r2SCAN meta-GGA run on tetragonal CsRb2Ca2F7 [I4/mmm] finished: minimum Ca–F interatomic distance = 2.22 Å, minimum Rb–F interatomic distance = 2.72 Å, minimum Cs–F interatomic distance = 3.16 Å
r2SCAN meta-GGA run on rhombohedral CeCo12B6 [R-3m] finished: minimum Co–B interatomic distance = 2.02 Å, minimum Ce–B interatomic distance = 3.03 Å
r2SCAN meta-GGA run on trigonal Ce2CmO6 [P-3m1] finished: closest curium–oxygen separation = 2.34 Å, minimum Ce–O interatomic distance = 2.35 Å
r2SCAN meta-GGA run on hexagonal LaCo3Si2 [P6/mmm] finished: minimum Co–Si interatomic distance = 2.31 Å, minimum La–Si interatomic distance = 3.09 Å
r2SCAN meta-GGA run on tetragonal TaFeNi2 [P4/mmm] finished: dNN(Ni–Ni) = 2.57 Å, minimum Ta–Fe interatomic distance = 2.57 Å
r2SCAN meta-GGA run on trigonal PbAlIrO6 [P-31c] finished: minimum Al–O interatomic distance = 1.89 Å, minimum Ir–O interatomic distance = 1.94 Å, minimum Pb–O interatomic distance = 2.24 Å
r²SCAN+U run on Mn2Ti3Nb(PO4)6 [R3] finished: minimum P–O interatomic distance = 1.51 Å, minimum Nb–O interatomic distance = 1.92 Å, minimum Ti–O interatomic distance = 1.97 Å, minimum Mn–O interatomic distance = 2.18 Å
r2SCAN meta-GGA run on tetragonal CuAlAsO [P4/nmm] finished: minimum Al–O interatomic distance = 1.91 Å, dNN(Cu–Cu) = 2.44 Å, minimum Cu–As interatomic distance = 2.48 Å
r2SCAN meta-GGA run on MgNiZn2 [I4/mmm] finished: minimum Mg–Ni interatomic distance = 2.62 Å, dNN(Zn–Zn) = 2.62 Å
r²SCAN+rVV10 run on monoclinic C10H10N4NiS4 [C2/c] finished: minimum C–H interatomic distance = 1.09 Å, minimum C–N interatomic distance = 1.16 Å, dNN(C–C) = 1.38 Å, minimum C–S interatomic distance = 1.70 Å, minimum Ni–S interatomic distance = 2.13 Å
r2SCAN meta-GGA run on Sr2In5Al3 [P-4m2] finished: minimum In–Al interatomic distance = 2.67 Å, dNN(Al–Al) = 2.78 Å, dNN(In–In) = 2.94 Å, minimum Sr–In interatomic distance = 3.61 Å
r²SCAN+rVV10 run on monoclinic C22H26CdN4O6 [C2] finished: minimum N–H interatomic distance = 1.02 Å, minimum H–C interatomic distance = 1.08 Å, minimum C–O interatomic distance = 1.24 Å, dNN(C–C) = 1.39 Å, minimum Cd–O interatomic distance = 2.26 Å
r²SCAN+U run on monoclinic PbCuNiF6 [C2/c] finished: minimum Cu–F interatomic distance = 1.91 Å, minimum Ni–F interatomic distance = 1.99 Å, minimum Pb–F interatomic distance = 2.45 Å
r2SCAN meta-GGA run on monoclinic Zr4TiBi [C2/c] finished: minimum Zr–Ti interatomic distance = 2.84 Å, minimum Zr–Bi interatomic distance = 3.04 Å
r2SCAN meta-GGA run on monoclinic Sr2YRhO6 [P2_1/c] finished: minimum Rh–O interatomic distance = 1.95 Å, minimum Y–O interatomic distance = 2.21 Å, minimum Sr–O interatomic distance = 2.54 Å
r2SCAN meta-GGA run on Ca2Zn4Ga3Al [P-4m2] finished: minimum Zn–Ga interatomic distance = 2.46 Å, minimum Zn–Al interatomic distance = 2.58 Å, minimum Ca–Ga interatomic distance = 3.16 Å
r2SCAN meta-GGA run on monoclinic MnPaO5 [C2/c] finished: minimum Mn–O interatomic distance = 1.86 Å, minimum Pa–O interatomic distance = 2.03 Å
r2SCAN meta-GGA run on ScRhGaAl4 [P4/mmm] finished: minimum Rh–Al interatomic distance = 2.49 Å, minimum Ga–Al interatomic distance = 2.89 Å, minimum Sc–Al interatomic distance = 2.89 Å
r2SCAN meta-GGA run on SrCrN3 [Cmcm] finished: dNN(N–N) = 1.29 Å, minimum Cr–N interatomic distance = 1.77 Å, minimum Sr–N interatomic distance = 2.65 Å
r2SCAN meta-GGA run on tetragonal CuAl4 [I4/m] finished: dNN(Al–Al) = 2.72 Å, minimum Cu–Al interatomic distance = 2.75 Å
r2SCAN meta-GGA run on Fe3Rh [P4/mmm] finished: dNN(Fe–Fe) = 2.50 Å, minimum Fe–Rh interatomic distance = 2.57 Å
r²SCAN+U run on BaYFe4O7 [P21] finished: minimum Fe–O interatomic distance = 1.88 Å, minimum Y–O interatomic distance = 2.24 Å, minimum Ba–O interatomic distance = 2.71 Å
r2SCAN meta-GGA run on Sr3AlTi2O9 [P-3m1] finished: minimum Al–O interatomic distance = 1.91 Å, minimum Ti–O interatomic distance = 1.93 Å, minimum Sr–O interatomic distance = 2.73 Å
r2SCAN meta-GGA run on cubic Ca4CuIn12 [Im-3m] finished: minimum Cu–In interatomic distance = 2.65 Å, dNN(In–In) = 3.16 Å, minimum Ca–In interatomic distance = 3.35 Å